Computed values

Formula & Space group & System & Theory & Remark & Substitution energy E_sub [eV] \\
\hline
hexagonal Ga2S3 & - & As-for-S substitution (AsS) (site 1 of 3), 1 in 18 & PBEsol & doubtful & 1.84 \\
SrCaSi4 & #119 & Mg-for-Ca substitution (MgCa), 1 in 5 & r²SCAN & - & 2.18 \\
Ag2BiSbSe4 & #74 & I-for-Se substitution (ISe) (next to 3 Ag, 1 Bi and 2 Sb), 1 in 16 & HSE06 & doubtful: it includes the strain energy of another functional's geometry & 0.79 \\
ZnSnBi2 & #122 & In-for-Sn substitution (InSn), 1 in 8 & PBEsol & - & -0.02 \\
SnSi6CGe6 & #8 & P-for-Ge substitution (PGe) (site 6 of 6), 1 in 18 & HSE06 & - & -0.42 \\
Ga4Al2AsSb5 & #156 & Sn-for-Sb substitution (SnSb) (site 3 of 5), 1 in 20 & r²SCAN & - & 1.15 \\
Sr2PdGa10 & #139 & Ba-for-Sr substitution (BaSr), 1 in 4 & BEEF-vdW & doubtful: it includes the strain energy of another functional's geometry & -0.22 \\
half-Heusler TiPtGe & F-43m & Fe substituting for Ti, 1 in 8 & PBEsol & - & 2.99 \\
Ta2TiSiC4 & #156 & Sc-for-Ta substitution (ScTa) (site 1 of 2), 1 in 8 & AM05 & doubtful: it includes the strain energy of another functional's geometry & -0.67 \\
MnFe3N4 & I-42m & Cu substituting for Mn, 1 in 4 & optB88-vdW & doubtful: it includes the strain energy of another functional's geometry & 1.72 \\
fluorite CaF2 & - & Ni-for-Ca substitution (NiCa), 1 in 8 & r²SCAN & doubtful: the run may have ended in a false, metastable or unconverged electronic or spin state & 8.24 \\
L10 NbIr & - & Ga-for-Nb substitution (GaNb), 1 in 16 & OFR2 & doubtful: it includes the strain energy of another functional's geometry & 0.30 \\
Sc4AsS4 & #87 & Ga-for-As substitution (GaAs), 1 in 4 & LDA & doubtful: it includes the strain energy of another functional's geometry & 2.09 \\
Be3Nb & #166 & vanadium-for-Nb substitution (16-fold site), 1 in 12 & HSE06 & doubtful: it includes the strain energy of another functional's geometry & 0.14 \\
SrLaAs2O8 & I-4 & Si substituting for As (site 1 of 2), 1 in 4 & OFR2 & doubtful: it includes the strain energy of another functional's geometry & -2.18 \\
antiperovskite PdCu3N & - & P-for-N substitution (PN), 1 in 7 & PBEsol & - & 0.04 \\